Simulation summary

DFT (r2SCAN) run on amorphous In-Ga-Zn oxide (In:Ga:Zn = 1:1:4), Zn atom (bonded to 4 O at 1.92 to 2.05 Å), defect-free, quenched sample 3 (remark: such values missed their lab check; a learned potential made the glass) finished: quadrupole coupling C_Q of ⁶⁷Zn = 15.7 MHz, field-gradient asymmetry η = 0.80
dielectric-dependent range-separated hybrid r2SCAN run on N on Sb's site in free-standing monolayer antimonene (buckled honeycomb) (remark: such values missed their lab check) finished: transition level above valence band (+1/0) = -0.11 eV, transition level below conduction band (+1/0) = 2.64 eV, transition level relative to the vacuum level (+1/0) = -5.74 eV
ωB97M-V without VV10//ωB97X-D3(BJ) run on gaseous CoOI, name: iodooxocobalt (remark: not checked against measurements) finished: mean static electronic polarizability = 10.6 Å³
DFT (PBEsol) run on otherwise H-covered Ge(001)-2×1, with its top layer of Si, band of the scissor of SiH2 bonded to two Ge (one mode per cell) at the reacting site before the step Cl* + H* → HCl(g) (with both atoms from the first of two neighbouring top atoms that aren't dimerised (SiH-Cl and SiH-H); each site atom also has an outer H), 2.6 nm² surface cell finished: harmonic wavenumber = 849 cm-1
CCSD(T)//ωB97X-D3(BJ) run on polar dissociation of an isolated POBr3 molecule to PBr3⁺ and O⁻ by electron impact (remark: not checked against measurements) finished: thermochemical threshold energy at 0 K = 13.05 eV
ωB97M-V//r2SCAN+rVV10 run on AlN(0001), with NH2 on three in four of the top Al atoms and NH3 on the rest, MoO2Cl2 adsorbed, 1.00 nm² cell (remark: not checked against measurements; includes a surface proton's move; the polar slab has an unscreened field) finished: molecular adsorption energy (negative if bound) = -0.66 eV
r2SCAN+rVV10 run on wz-Zn0.67Mg0.33O with Ti and compensating vacancies on 2.08% and 2.08% of the cation lattice sites, respectively, zero pressure, one Zn30Mg16TiO48 SQS finished: effective coordination number of O = 3.9, mean bond length of O = 1.962 Å
HSE06 ΔSCF run on a-HfO2/a-SiO2 stack, O atom (bonded to 3 Hf at 2.07 to 2.31 Å and 1 Ti at 2.67 Å; bonded to the added Ti; 1.6 Å into the amorphous HfO2 from the interface) at Ti on Hf's site (charge -4; spin moment 2 μB; at the interface) in a stack (remark: atoms' shifts narrowly missed their lab check; one small model of the interface; the mean of any spin-split line; includes a wider rearrangement of the stack; atoms move off their sites) finished: core-level O 1s binding-energy shift (relative to the mean line inside the amorphous HfO2 without the defect) = -1.38 eV
r2SCAN+rVV10//rev-vdW-DF2 run on sublimation Mo2(iPr-amd)2(OAc)2(s) → Mo2(iPr-amd)2(OAc)2(g), P-1 molecular crystal with 1 formula unit in the primitive unit cell (remark: the same calculation in rev-vdW-DF2 missed its lab check on differences between like compounds) finished: static sublimation energy (no vibrations) = 183.9 kJ/mol, sublimation enthalpy at 298 K (estimated as the static energy minus 2RT) = 178.9 kJ/mol
r2SCAN+rVV10 run on Al-doped, O-deficient Pca2_1 HfO2 with Al on 6.25% of cation sites and O vacancies on 1.56% (charge-compensating) plus 1.56% (uncompensated) of the O sites, fully relaxed, one Hf30Al2O62 SQS, uniform shift-across (SA) switching path through Pbcm, O passing through the cation planes finished: volume per cation site (at the transition state) = 31.95 Å³, calculated band gap (at the transition state) = 1.55 eV
HSE06 on r2SCAN geometries run on amorphous gallium zinc oxide with an atomic Ga:Zn ratio of 1:5, O atom (bonded to 2 Ga and 1 Zn; 3.23 Å from the defect) at an O vacancy holding one H (charge +1; as H on metal; the missing O was bonded to 2 Ga and 1 Zn; nearest metals Ga at 1.7 Å, Zn at 1.8 Å, Ga at 3.0 Å, Zn at 3.5 Å and Zn at 3.5 Å) (remark: such values missed their lab check; a learned potential made the glass; includes a lasting rearrangement of the glass) finished: quadrupole coupling C_Q of ¹⁷O = 6.38 MHz
rev-vdW-DF2 run on CH2CHCHC* → CHCHCHC* + H* on C49 TiSi2(021) (Si-terminated, a < c < b setting) (remark: not checked against measurements) finished: reaction energy (each species adsorbed separately) = 0.06 eV
PBE0-D3(BJ) run on gas-phase reaction Ir(Me-amd)(C2H4)2 + NH3 → Ir(NH2)(C2H4)2 + HMe-amd, Me-amd: N,N'-dimethylacetamidinato finished: magnitude of the transition state's imaginary frequency = 1042 cm-1, N-H distance in the transition state (breaking bond) = 1.268 Å, Ir-N distance in the transition state (breaking bond) = 3.243 Å, N-H distance in the transition state (forming bond) = 1.283 Å, Ir-N distance in the transition state (forming bond) = 2.070 Å
r2SCAN with HSE06 band edges run on calcium difluoride (Fm-3m), interstitial O (remark: a lower state may be missing; the guest may have taken a host atom's site) finished: lowest stable charge = -2 e
r2SCAN+rVV10 run on 7-cation-layer free-standing (001) slab of C2/m θ-Al2O3, indices defined for lattice constants 11.8, 2.9, 5.6 Å, nothing adsorbed (remark: the same calculation in HSE06 missed its lab check; the k-mesh can miss a band edge) finished: ionisation energy (from the bulk band edge, face with the higher vacuum level) = 10.19 eV, ionisation energy (from the bulk band edge, face with the lower vacuum level) = 8.42 eV
PBEsol ΔSCF on r2SCAN geometries run on gallium mononitride, As–F complex (As_N–F_N), charge 0, atom: F with 3 Ga at 1.92 to 2.46 Å, part of the defect (remark: such values missed their lab check, which had only other elements) finished: core-level F 1s binding-energy shift (relative to F on N's site at charge +2) = -1.67 eV